Calculated properties

## CdTe, Au_Cd center, charge -1, atom: Cd with 4 Te at 2.80 to 2.86 Å, 4.6 Å from the defect
r²SCAN ΔSCF results
remark: such values missed their lab check, which had only other elements
Cd 3d core-level binding energy shift from the defect-free crystal: -0.33 eV
Cd 3d BE shift due to initial-state effects, relative to the perfect lattice: -0.30 eV
ΔEB(Cd 3d) due to final-state effects (vs. the pristine host): -0.03 eV